Within DFT (r2SCAN), triclinic Zn$_{2}$V$_{2}$O$_{7}$ [P-1] is found to have a mean Zn Bader volume of 9.7 Å3, a mean V Bader volume of 7.2 Å3 and a mean O Bader volume of 14.6 Å3. Within r2SCAN+rVV10, Cs2ThSe3 [C2/m] is found to have a mean Cs Bader volume of 39.2 Å3, a mean Th Bader volume of 23.0 Å3 and a mean Se Bader volume of 40.8 Å3. orthorhombic Ti$_{3}$PdC [Imma] was studied in DFT (r2SCAN), where its mean Ti Bader volume equals 10.3 Å3, its mean Pd Bader volume equals 26.6 Å3 and its mean C Bader volume equals 13.7 Å3. Within r2SCAN+rVV10, K3LaAc2Te6 [C2/m] is found to have a mean K Bader volume of 22.8 Å3, a mean La Bader volume of 24.2 Å3, a mean Ac Bader volume of 27.6 Å3 and a mean Te Bader volume of 55.3 Å3. Within DFT (r2SCAN), TaNbNiRh [P4mm] is found to have a mean Ta Bader volume of 15.3 Å3, a mean Nb Bader volume of 14.6 Å3, a mean Ni Bader volume of 13.3 Å3 and a mean Rh Bader volume of 17.4 Å3. F<sub>6</sub>K<sub>2</sub>RbV [P2<sub>1</sub>/c, monoclinic] was studied in r2SCAN+U, where its mean Rb Bader volume equals 25.4 Å3, its mean K Bader volume equals 20.0 Å3, its mean V Bader volume equals 7.8 Å3 and its mean F Bader volume equals 16.7 Å3. tetragonal LiNiIrF$_{6}$ [P4$_{2}$nm] was studied in r2SCAN+U, where its mean Li Bader volume equals 2.9 Å3, its mean Ni Bader volume equals 8.8 Å3, its mean Ir Bader volume equals 13.9 Å3 and its mean F Bader volume equals 12.5 Å3. Within r2SCAN+U, tetragonal RbU$_{2}$O$_{5}$F [P4/mmm] is found to have a mean Rb Bader volume of 21.1 Å3, a mean U Bader volume of 16.0 Å3, a mean O Bader volume of 15.9 Å3 and a mean F Bader volume of 17.6 Å3. triclinic C$_{10}$H$_{11}$Br$_{2}$CuNO$_{5}$S [P-1] was studied in r2SCAN+rVV10, where its mean N Bader volume equals 12.9 Å3, its mean H Bader volume equals 5.7 Å3, its mean Cu Bader volume equals 10.9 Å3, its mean C Bader volume equals 9.1 Å3, its mean O Bader volume equals 15.2 Å3 and its mean S Bader volume equals 5.1 Å3. Within DFT (r2SCAN), trigonal Rb$_{3}$Li$_{2}$PdF$_{9}$ [P-3m1] is found to have a mean Rb Bader volume of 23.5 Å3, a mean Li Bader volume of 3.4 Å3, a mean Pd Bader volume of 10.2 Å3 and a mean F Bader volume of 15.3 Å3. trigonal Ba$_{3}$MnGe$_{2}$O$_{8}$ [P-3m1] was studied in r2SCAN+U, where its mean Ba Bader volume equals 23.2 Å3, its mean Mn Bader volume equals 9.7 Å3, its mean Ge Bader volume equals 7.8 Å3 and its mean O Bader volume equals 15.0 Å3. Within DFT (r2SCAN), monoclinic Ba$_{20}$Al$_{5}$Ru$_{7}$O$_{44}$ [Pm] is found to have a mean Ba Bader volume of 23.5 Å3, a mean Al Bader volume of 3.4 Å3, a mean Ru Bader volume of 9.9 Å3 and a mean O Bader volume of 14.6 Å3. rhombohedral K$_{3}$Ce$_{3}$MgSe$_{8}$ [R-3m] was studied in r2SCAN+rVV10, where its mean K Bader volume equals 22.1 Å3, its mean Ce Bader volume equals 20.0 Å3, its mean Mg Bader volume equals 6.6 Å3 and its mean Se Bader volume equals 40.2 Å3. Within DFT (r2SCAN), Fe6IrGe [R-3m] is found to have a mean Fe Bader volume of 11.0 Å3, a mean Ir Bader volume of 18.7 Å3 and a mean Ge Bader volume of 15.1 Å3. tetragonal W$_{2}$CoPt [I4/mmm] was studied in DFT (r2SCAN), where its mean W Bader volume equals 14.1 Å3, its mean Co Bader volume equals 11.1 Å3 and its mean Pt Bader volume equals 17.9 Å3. orthorhombic RuSb [Pnma] was studied in DFT (r2SCAN), where its mean Ru Bader volume equals 17.6 Å3 and its mean Sb Bader volume equals 19.4 Å3. Within r2SCAN+U, ZnCrO(AsO4) [Pnma] is found to have a mean Zn Bader volume of 11.1 Å3, a mean Cr Bader volume of 7.9 Å3, a mean As Bader volume of 7.5 Å3 and a mean O Bader volume of 13.8 Å3. orthorhombic CaAgSn$_{3}$ [Cmmm] was studied in DFT (r2SCAN), where its mean Ca Bader volume equals 16.6 Å3, its mean Ag Bader volume equals 24.9 Å3 and its mean Sn Bader volume equals 31.5 Å3. orthorhombic YMg$_{2}$Pd [Cmcm] was studied in DFT (r2SCAN), where its mean Y Bader volume equals 19.5 Å3, its mean Mg Bader volume equals 11.5 Å3 and its mean Pd Bader volume equals 43.7 Å3. Sr2ZnIn8 [P4/mmm] was studied in DFT (r2SCAN), where its mean Sr Bader volume equals 19.3 Å3, its mean Zn Bader volume equals 18.6 Å3 and its mean In Bader volume equals 29.9 Å3. KPtCl6 [C2/c] was studied in r2SCAN+rVV10, where its mean K Bader volume equals 20.6 Å3, its mean Pt Bader volume equals 14.0 Å3 and its mean Cl Bader volume equals 25.9 Å3. Within DFT (r2SCAN), trigonal PtSbSe [P3m1] is found to have a mean Pt Bader volume of 21.0 Å3, a mean Sb Bader volume of 22.3 Å3 and a mean Se Bader volume of 22.8 Å3. hexagonal NbNiZn [P-62m] was studied in DFT (r2SCAN), where its mean Nb Bader volume equals 14.3 Å3, its mean Ni Bader volume equals 13.8 Å3 and its mean Zn Bader volume equals 13.2 Å3. hexagonal ScMnSi [P-62m] was studied in DFT (r2SCAN), where its mean Sc Bader volume equals 11.1 Å3, its mean Mn Bader volume equals 15.0 Å3 and its mean Si Bader volume equals 23.3 Å3.